Calculated properties

* Ba3 Cd1 Mg3 Pd3 Zn2 in No. 8: r²SCAN mean nearest-neighbour (NN) distance of zinc for a coordination number of 6 2.768 Å, mean nearest-neighbour (NN) distance of cadmium for a coordination number of 6 2.866 Å
* Ge1 Mg1 O4 Zn1 in No. 74: r²SCAN mean nearest-neighbour (NN) distance of zinc for a coordination number of 6 2.091 Å